DFT results

bilayer of α-In2Se3-type Ga2Te3 (fourfold side up) on α-In2Se3-type Ga2Te3 (fourfold side down) in AbBcA AcBbA stacking, sites lettered from the bottom, anions in capitals by HSE06-D3(BJ) on r2SCAN+rVV10 geometries (remark: not checked against measurements; a layer's own planes slip at some shifts, so it may keep its form only by symmetry; sensitive to the layer spacing, which this method didn't relax) -> E$_{tot}$ − E$_{tot}$(AbBcA BaCcB stacking) 189.96 meV per unit cell
a bilayer of α-In2Se3-type In2S3 (fourfold side up) on α-In2Se3-type In2S3 (fourfold side down) midway between AbBcA BaCcB and AbBcA CbAaC stacking, at +4% biaxial strain, sites lettered from the bottom, anions in capitals by DFT (LDA) (remark: not checked against measurements) -> E$_{tot}$ − E$_{tot}$(AbBcA BaCcB stacking) 33.10 meV per unit cell, perpendicular distance between facing atomic planes of neighbouring layers 2.823 angstrom